First-principles data

compound	system	functional	remark	mean θ_tilt (tail axis to surface normal) [°]
(110) face of bare molybdenum	ordered monolayer of the phosphonic acid C6H7O3P (R-PO(OH)2 → RPO3H* + ½ H2, R = phenyl), Γ = 4.09 molecules nm⁻², 2/cell	rev-vdW-DF2	this kind of calculation missed its lab check; such tilts were far too large	6.5